Computed values

With DFT-PBEsol, we obtain for the (11-20) surface of NbAu2Ag (space group R3m) (5.8 Å thick layer) a theoretical VBM–CBM gap of 0.00 eV.

Calculations on Rh(Pt) in Sr3ZnPtO6 (space group R-3c) (on 1 of 4 sublattice sites) with MACE-MPA-0 (machine-learned potential) yield an energy of substitution of -0.34 eV.

With DFT (r2SCAN), we obtain for a neutral Hf-on-Al antisite (site 1 of 2) in Hf2Zr2Al3 (space group Cmmm) (28-atom cell) an average outward breathing displacement of the defect's nearest neighbours of 0.034 Å and a maximum host-atom displacement of 0.050 Å.

With DFT (LDA), we obtain for the (101) surface of Ti2V2Mn (space group I4/mmm) (11.8 Å thick layer) a DOS near EF (about ±0.2 eV) of 1.287 states/eV per atom.